Simulation summary

crystal	symmetry	case	theory	remark	result
one Ru atom on free-standing monolayer 1H-TaS2 with O in place of one S of the upper face	-	-	rev-vdW-DF2	not checked against measurements; a trap on the path costs more to leave; from below, a trap on the path costs more to leave	out-of-plane diffusion barrier across the sheet from the top side, from the landing site 1.98 eV; ΔE‡ for upward passage through the sheet, relative to the landing site on the lower face 2.54 eV
silicon	Fd-3m, #227	substitutional C on the Si site at a perfect 60° dislocation, Burgers vector 1/2⟨110⟩, line along ⟨110⟩, glide plane (111), core structure: glide set, with a 5/7 ring and its core atoms paired along the line, one defect per 15.4 Å of line	r2SCAN	-	shortest interatomic distance from C in the bulk crystal (charge state 0) 2.01 Å; q_Löwdin(C), bulk, defect charge 0 -0.77 e; defect-induced volume change upon relaxation in the bulk, charge 0 -25.1 Å³
clean tungsten (110) surface	-	reaction HfCl4 → HfCl3* + Cl* at a full inhibitor layer of C6H6 (bound by C6H6 → C6H5* + ½ H2; 2.7 per nm²), less one molecule per cell,, 1.48 nm² cell	optB88-vdW//r2SCAN+rVV10	not checked against measurements; from a constrained structure, not a true saddle	transition-state level, with the zero of energy at the separated reactants -2.45 eV; increase in TS energy caused by the inhibitor, relative to the uninhibited surface, each at its best site -0.01 eV
added fluorine atom in amorphous Mo<sub>2</sub>C	-	mean over cells, no tunneling	r2SCAN + harmonic transition-state theory	not checked against measurements; a most stable site has a host atom moved to another place, and a lower one may have been missed; an unconverged hop may be higher; a site's energy may be too low, if the glass itself settled; for H in metallic glasses such barriers are mostly above the measured ones; a learned potential made the glass; may be off by several orders of magnitude	diffusion coefficient at 25 °C as log₁₀(D/(m²/s)) -43.3; diffusion coefficient at 100 °C as log₁₀(D/(m²/s)) -35.9; diffusion coefficient at 400 °C as log₁₀(D/(m²/s)) -23.0
m-zirconia	-	N<sub>i</sub> center, charge +3, C1 symmetry, local vibrational mode: the 3rd highest of 3	r2SCAN	its lab check passed, but had no case like this	harmonic wavenumber 883 1/cm; harmonic vibrational frequency with the defect's ¹⁴N replaced by ¹⁵N 879 1/cm
LaAuSb<sub>2</sub>	P4/nmm, #129	r2SCAN structure	r2SCAN	without dispersion, so weakly bound layers or chains may lie too far apart	Fermi velocity averaged over the Fermi surface 10.7 ×10⁵ m/s
IGZO	P2/m, #10	(V<sub>Ga</sub> + W<sub>In</sub>) complex, Ga and Zn ordered in rows, charge +1, spin 1/2, on the In site with 6 O at a mean 2.19 Å, about C1 symmetry, nucleus: O with 2 Ga at 1.88 to 1.91 Å and 1 Zn at 2.00 Å, 2.59 Å from the atom with the most spin	HSE06	not fully relaxed	oxygen-17 hyperfine interaction tensor eigenvalue closest to zero -0.15 MHz; principal component of A(¹⁷O) with the second-largest magnitude -0.42 MHz; largest-magnitude principal value of the ¹⁷O hyperfine tensor -20.7 MHz; core correction A<sub>1c</sub> to the ¹⁷O Fermi-contact hyperfine coupling 5.24 MHz
(010)-oriented β-Ga<sub>2</sub>O<sub>3</sub> with a hydroxylated surface (terminal OH: 5.8 × 10¹⁴ cm⁻², bridging OH: 5.8 × 10¹⁴ cm⁻²)	-	surface O atom (bonded to 2 Ga, and to Ga of the adsorbate; 1.7 Å below the adsorbate-free surface's top heavy atom) beside the adsorbed product of the step O-H* + GaMe3 → O-GaMe2* + CH4, coverage 0.73 per nm²	r2SCAN on r2SCAN+rVV10 geometries	the product may have lower forms	ground-state q<sub>Bader</sub>(O) -1.28 e; Bader charge on core-ionised O, counting the hole's positive charge -0.78 e
interstitial oxygen at the coincidence interface joining the (110) face of tetragonal WSi<sub>2</sub> to the tantalum-terminated (0001) face of TaN in the WC structure	-	one solute atom per 0.71 nm², matched at 4:9 surface cells, rotated by 0.2°, TaN strained by 3.1% and 2.3%	r2SCAN	this method missed its lab check; an idealized interface, with no sites tried inside the TaN; the host has moments that may be an artifact; the conductor would break within itself first	Rice-Wang strengthening energy per solute atom (positive = strengthening, negative = embrittling), solute remaining on the WSi<sub>2</sub> surface -0.45 eV; solute-induced change in the work of separation per unit area, with the solute left on the WSi<sub>2</sub> fracture surface -0.10 J/m²
HfCd	P4/nmm	r2SCAN structure	PBEsol + Boltzmann transport with a constant mean free path	not checked against measurements	relative resistivity change in a transverse magnetic field (orbital effect, averaged over three axes, B times mean free path of 100 T nm) 1.0 %; relative resistivity change in a transverse magnetic field (orbital effect, averaged over three axes, B times mean free path of 1000 T nm) 41 %; ordinary (orbital) longitudinal magnetoresistance averaged over three axes at a field–mean-free-path product of 100 T nm 0.57 %; ordinary (orbital) longitudinal magnetoresistance averaged over three axes at a field–mean-free-path product of 1000 T nm 17 %
Σ11 (332)[1-10] symmetric tilt grain boundary in CsCl-type NiAl	-	-	r2SCAN	not checked against measurements	GB energy 0.906 J/m²; excess volume normalized by grain boundary area 0.32 Å
reaction Al(hfac)Cl2* → Al(hfac)Cl* + Cl* on Al-terminated θ-CuAl2(001)	-	hfac: hexafluoroacetylacetonate	harmonic transition-state theory on rev-vdW-DF2	this method missed its lab check on barriers	log10(k<sub>f</sub>/s⁻¹) at 200 °C 8.8; log10(k<sub>f</sub>/s⁻¹) at 300 °C 9.5; log10(k<sub>f</sub>/s⁻¹) at 400 °C 10.0; log10(k<sub>rev</sub>/s⁻¹) at 300 °C, per site at unit coverages 7.4; log10 of the reactive sticking coefficient at 300 °C 0.0
calcium monosilicide	Cmcm, #63	calcium–silicon divacancy	r2SCAN	this method missed its lab check on diffusion in compounds; uses lower magnetic states in which it wasn't relaxed	effective energy of formation of the defect at 300 °C, stoichiometric crystal 2.14 eV
shorted MIM capacitor with a wurtzite AlN(0001) dielectric and Rh(111) electrodes	-	8 cation planes thick, fcc Rh strained to fit the film, abrupt single-domain model, planes counted from the interface that the polarization points away from	r2SCAN+rVV10	not checked against measurements	average Bader charge of the cations in cation plane 7 2.40 e; average Bader charge of the cations in cation plane 8 2.31 e
thermal ALD of Mo on Mo(110) using MoCl<sub>4</sub> and H<sub>2</sub>O	-	doses: 10 Pa for 2 s then 100 Pa for 10 s, with 5 s purges	a mean-field microkinetic model on r2SCAN+rVV10//rev-vdW-DF2 (worse than guessing on published processes)	this model missed its lab check; saturation is unsure, as dense layers rebuild the surface; no growth of Mo, with solid MoO2 favoured; that may be false, as this functional puts deposition too far uphill	net growth per cycle (GPC) of Mo at 400 °C 0.00 atoms/nm²
amorphous Si<sub>3</sub>N<sub>4</sub>, surface groups: 4.3 NH<sub>2</sub>/nm² + 4.3 NH/nm²	-	reaction [C5H9O2]* + MoO2Cl2 → Cl* + [C5H9O2]MoO2Cl at a full inhibitor layer of pivalic acid (bound by tBuCOOH + NH2* → C5H9O2* + NH3; 3.4 per nm²), 1.16 nm² cell	rev-vdW-DF2//r2SCAN+rVV10	not checked against measurements; a higher saddle may lie on the way; an unconfirmed saddle; its edge-sharing tetrahedra may be unusually reactive; one patch of a glass that a learned potential made; the slab has a lower form	transition-state level, with the zero of energy at the separated reactants 1.99 eV; transition-state energy relative to the adsorbed state 2.27 eV
SiO2 on Si(001) under 1.5% biaxial tension	-	O atom (bonded to 2 Si at 1.63 to 1.65 Å with an angle of 132°; 3.1 Å from the defect's centre; 1.4 Å into the amorphous SiO2 from the interface) at a Si dangling bond (backed by three Si, a centre of the Pb family) (charge 0; spin moment 1 μB; 0.9 Å into the Si from the interface) in a stack	r2SCAN ΔSCF on HSE06 geometries	atoms' shifts narrowly missed their lab check; one small model of the interface; the mean of any spin-split line	O 1s CLS vs. mean BE inside defect-free a-SiO<sub>2</sub> -0.90 eV
splitting of a free IrO<sub>2</sub>Cl molecule into neutral IrOCl and O fragments	-	-	r2SCAN-D4//ωB97X-D3(BJ)	not checked against measurements	energy required to break the bond at T = 0 K 5.23 eV
clean AlN(10-10) surface	-	O atom (in OH; bonded to H, and to Al of the surface) of reacted H2O (split into OH (on Al) and H (on N)), coverage 1.08 per nm²	r2SCAN ΔSCF on r2SCAN+rVV10 geometries	not checked against measurements; other products may be lower	O 1s XPS peak shift in binding energy, referenced to O with 2 bonded H neighbours in H<sub>2</sub>O vapour -4.28 eV; O 1s initial-state shift vs. O bound to 2 H in H<sub>2</sub>O(g) -1.60 eV; final-state effect on the O 1s core-electron binding energy shift from O bonded to 2 H in gaseous H<sub>2</sub>O -2.68 eV
copper	Fm-3m, #225	Ru_Cu–P_Cu defect pair, 108-site supercell, 4.43 Å apart, on lattice sites 4.37 Å apart, sharing 2 host neighbours	RPBE on rescaled r2SCAN geometries	the same calculation in r2SCAN missed its lab check on indium's pairs in Cu and Ag	E<sub>b</sub> (positive if bound) 0.062 eV
amorphous phase of In-Ga-Zn-O with 2:1:3 cation stoichiometry	-	O atom (bonded to 1 In and 3 Zn; 3.14 Å from the defect) at interstitial H (charge -1; as H on metal; nearest metals In at 1.8 Å, In at 2.5 Å, In at 2.9 Å, In at 3.2 Å and Zn at 3.3 Å)	r2SCAN	such values missed their lab check; a learned potential made the glass; usually not the lowest form at this charge	¹⁷O quadrupole coupling constant (C_Q) -2.61 MHz; quadrupole asymmetry parameter η 0.53
a single W adatom on Pt(111)	-	-	r2SCAN+rVV10	the program warned about an electronic state	ΔE<sub>ex</sub> (exchange with a surface atom) -2.166 eV
tetragonal (P42/nmc) Hf0.5Zr0.5O2 with Ge on 6.25% of the cation sites	-	stress-free, one quasi-random Hf15Zr15Ge2O64 cell	r2SCAN+rVV10	-	O effective coordination number 3.0; average first-shell bond length of O 2.098 Å
α-quartz silica	-	(F<sub>i</sub> + B<sub>Si</sub>) complex, charge -1, C1 symmetry, local vibrational mode: the highest of 4, mainly a stretch of O-B	PBEsol at r2SCAN's lattice	its lab check passed, but had no case like this	harmonic wavenumber 1358 1/cm
intermediate in the aqueous cleavage of the Si-O bond of Si(CH3)(OH)2-OSiH3 (a cluster model of a low-k organosilicate) by water	-	3 further explicit waters, in pure water, associative path; at this point: adduct	B3LYP-D4/C-PCM	-	silicon–oxygen separation along the bond to the leaving group 1.783 Å
splitting of a free Ta(O)H molecule into neutral TaO and H fragments	-	-	CCSD(T)//ωB97X-D3(BJ)	not checked against measurements; a ground state's spin is unsure	energy required to break the bond at T = 0 K 2.36 eV
adsorbate-free Ru(0001)	-	C atom (in C14H17Ru; bonded to 2 H and C, and to 2 Ru of the surface) of the adsorbed product of the step Ru(EtCp)2 → C14H17Ru* + H* (Ru(EtCp)2 dissociates at a C-H bond of an ethyl's CH3), coverage 0.99 per nm²	RPBE ΔSCF on r2SCAN+rVV10 geometries	its lab check passed, but had no case like this; the product may have lower forms	C 1s XPS peak position on a Fermi-referenced binding-energy scale calibrated with one measured line 284.29 eV
gaseous Ir(EtCp)⁺	-	doublet, cation of: (ethylcyclopentadienyl)iridium	ωB97X-D3(BJ)	-	ZPE 3.823 eV
Ta3Ni2Si	Fd-3m	r2SCAN structure	r2SCAN+SOC	-	Fermi velocity averaged over the Fermi surface 1.25 ×10⁵ m/s
Cl substituting for Al at the coincidence interface of NiAl(110) with Ta-terminated WC-type TaN(0001)	-	one solute atom per 1.51 nm², matched at 13:20 surface cells, rotated by 16.1°, TaN strained by 1.5% and -0.6%	PBEsol	the same calculation in r2SCAN missed its lab check; an idealized interface, with no sites tried inside the TaN; the conductor would break within itself first	Rice-Wang strengthening energy per solute atom (positive = strengthening, negative = embrittling), solute remaining on the NiAl surface -1.72 eV
cleavage of free MnI(CO)<sub>4</sub>⁺ into MnI(CO)<sub>3</sub> and CO with the charge remaining on MnI(CO)<sub>3</sub>	-	-	ωB97M-V//ωB97X-D3(BJ)	not checked against measurements; far from the other functionals; a ground state's spin is unsure	dissociation energy at 0 K 0.38 eV
gallium-doped TiO<sub>2</sub> anatase (2 Ga in place of titanium and 1 vacant oxygen site in 16 formula units)	-	lowest arrangement found, stress-free, space group P2/m, the ideal anatase cell's axes a ≤ b	r2SCAN+rVV10	this method missed its lab check; its symmetry isn't settled	ω<sub>soft</sub> (E ∥ a) 268 1/cm; soft phonon frequency for polarization along b 238 1/cm; ω<sub>soft</sub> (E ∥ c) 327 1/cm; soft-mode fraction of the ionic dielectric constant along a 0.53; soft-mode fraction of the ionic dielectric constant along b 0.53; soft-mode fraction of the ionic dielectric constant along c 0.38